| crystal | space group | method | result |
|---|---|---|---|
| BaPdPtGa2 | P4/nmm | r²SCAN | elastic constant (C11) 118 GPa; elastic constant (C12) 66.9 GPa; elastic constant (C13) 74.3 GPa; elastic constant (C33) 106 GPa; elastic constant (C44) 31.1 GPa; elastic constant (C66) 5.3 GPa |
| Ta5WMn4 | P4/mmm | r²SCAN | permittivity at 633 nm (ε1) 12; permittivity at 633 nm (ε2) 34 |